DFT results

GGA-PBEsol predicts that a single B-step kink (close-packed step, triangular microfacet) on (111) of Al (space group Fm-3m) (derived from the unreconstructed high-index (13 15 7) face with one kink every 9.9 Å and 8.2 Å wide terraces) (remark: the same calculation in r2SCAN+rVV10 missed its lab check; not converged with the slab's thickness or the k-mesh) has a kink energy of 88 meV, a mean thermal kink spacing x0 (independent-kink estimate, 25 °C) of 4.6 nm, a mean thermal kink spacing x0 (independent-kink estimate, 200 °C) of 1.5 nm and a mean thermal kink spacing x0 (independent-kink estimate, 400 °C) of 0.93 nm.